Computed values

PET-OMAD-S (machine-learned potential) predicts that rhombohedral Al4BNP4 in R3m has a shear modulus (VRH average) of 51.19 GPa, a Hill Young's modulus E_H of 131.7 GPa, an elastic stiffness constant C11 of 163.9 GPa, an elastic stiffness constant C12 of 63.81 GPa, an elastic stiffness constant C13 of 59.53 GPa and an elastic stiffness constant C33 of 240.5 GPa.
PET-MAD-S 1.6 (machine-learned potential) predicts that triclinic Zn4Si3GeN8 in P1 has a shear modulus (VRH average) of 116.9 GPa, a Hill Young's modulus E_H of 292.6 GPa, a maximum zone-centre phonon frequency ω_max of the modelled cell of 901.5 cm-1, a formation energy referenced to the Pna21 phases of ZnSiN2 and ZnGeN2 of 4.646 meV/atom, a Poisson's ratio (Hill) of 0.251 and a longitudinal sound velocity v_l (polycrystalline) of 8.207 km s⁻¹.